DFT results

rev-vdW-DF2 predicts that CHf₂N₄ (P3̄m1) has a volume of 12.3 A^3/atom.